DFT results

Formula  Theory  Remark  Bond dissociation enthalpy at 298 K [kJ/mol]  Reaction entropy at 298 K and 1 bar [J/(mol K)]
gas-phase reaction LaCl3(NH3) → LaCl3 + NH3  PBE0-D3(BJ)  not checked against measurements  115.8  136